Task: estimate the N12 result for BaCuSn (C2/m) (remark: doubtful: it includes the strain energy of another functional's geometry).
Answer: formation energy per atom -0.33 eV/atom